compound & case & functional & remark & result \\
\hline
bare ruthenium(0001) & reaction Ru(PhEt)(Et-chd) → Ru(PhEt)* + Et-chd* (Ru(PhEt)(Et-chd) = (1-ethyl-1,4-cyclohexadiene)(ethylbenzene)ruthenium) at a full inhibitor layer of acetylacetone (enol) (bound by Hacac → C5H7O2* + ½ H2; 2.5 per nm²), less one molecule per cell,, 1.57 nm² cell, gas at 10 Pa & transition-state theory on rev-vdW-DF2//r2SCAN+rVV10 & not checked against measurements; a spectator ligand has slipped on or left its metal; from a constrained structure, not a true saddle; the inhibitors move aside, over an unknown barrier; with estimated vibrations & log10(r_net / s⁻¹) per site at 150 °C, competing reactions neglected -20.3; log10(r_net / s⁻¹) per site at 250 °C, competing reactions neglected -16.5; log10(r_net / s⁻¹) per site at 350 °C, competing reactions neglected -13.8 \\
amorphous Si3N4 with 4.3 NH2 and 4.3 NH per 100 Å² of surface & reaction N-H* + WF6 → N-WF5* + HF at a full inhibitor layer of acetic acid (bound by AcOH + NH2* → C2H3O2* + NH3; 4.3 per nm²), less one molecule per cell,, 1.16 nm² cell, gas at 10 Pa & transition-state theory on optB88-vdW//r2SCAN+rVV10 & not checked against measurements; its edge-sharing tetrahedra may be unusually reactive; one patch of a glass that a learned potential made; the slab has a lower form; with estimated vibrations & log10(r_net / s⁻¹) per site at 250 °C, competing reactions neglected -5.1; log10(r_net / s⁻¹) per site at 400 °C, competing reactions neglected -4.0; log10(r_net / s⁻¹) per site at 550 °C, competing reactions neglected -3.3 \\
bare tungsten(110) & reaction Ta(NMe2)5 → Ta(NMe2)4* + NMe2* (Ta(NMe2)5 = pentakis(dimethylamido)tantalum) at a full inhibitor layer of acetylacetone (enol) (bound by Hacac → C5H7O2* + ½ H2; 2.7 per nm²), 1.48 nm² cell, gas at 10 Pa & transition-state theory on r2SCAN+rVV10 & not checked against measurements; from a constrained structure, not a true saddle; the final products' energy is unknown; with estimated vibrations & log10(r_net / s⁻¹) per site at 150 °C, competing reactions neglected -56.1; log10(r_net / s⁻¹) per site at 250 °C, competing reactions neglected -46.6; log10(r_net / s⁻¹) per site at 350 °C, competing reactions neglected -40.1 \\
methylated amorphous SiO2 with 2.8 Si-CH3/nm² and 1.4 OH/nm² (model of SiOCH) & reaction O-H* + HfCp2Me2 → O-Hf(C5H5)Me2* + CpH (HfCp2Me2 = bis(cyclopentadienyl)dimethylhafnium), 1.45 nm² cell, gas at 10 Pa & transition-state theory on optB88-vdW//r2SCAN+rVV10 & r2SCAN+rVV10 missed its lab check on sticking probabilities; one patch of a glass that a learned potential made; the slab may have a lower form; with estimated vibrations & log10(r_net / s⁻¹) per site at 150 °C, competing reactions neglected -5.1; log10(r_net / s⁻¹) per site at 250 °C, competing reactions neglected -4.7; log10(r_net / s⁻¹) per site at 350 °C, competing reactions neglected -4.4; log10(r_net / s⁻¹) per site at 450 °C, competing reactions neglected -4.2 \\